First-principles data

AuCu7Sn8 (P2/m), neutral H interstitial, 32-atom cell; DFT (PBEsol); N(E) within ~0.4 eV of EF 0.326 states/eV per atom
Eu2PI (R-3m), v_Eu^× defect, 28-atom supercell; r2SCAN meta-GGA (remark: doubtful: the average over energy may be far from the value at the Fermi level itself, and can even change the other way); N(E) within ~0.4 eV of EF 3.290 states/eV per atom
CaCu3Ir4O12 (Im-3), Ni_Cu defect, 1-in-6 replacement; HSE06 hybrid DFT; N(E) within ~0.4 eV of EF 0.301 states/eV per atom
C14 TiCr2 (P63/mmc); r2SCAN+rVV10; N(E) within ~0.4 eV of EF 0.664 states/eV per atom